PBE+rVV10L gives a 2D sheet of Janus SnSSe (1 layer) (remark: doubtful) an IP of 6.30 eV.
LAK gives the (111) surface of antifluorite Na2S (Fm-3m) (15.1 Å film) an IP of 4.31 eV.
DFT-PBE gives Ga3PAsSb(11-20) surface (P3m1, No. 156) (6.2 Å film) an IP of 5.00 eV.
r2SCAN+rVV10 predicts that MgHg2Te3(1 0 0) surface (I-4m2, No. 119) (9.2 Å film) has an IP of 5.43 eV.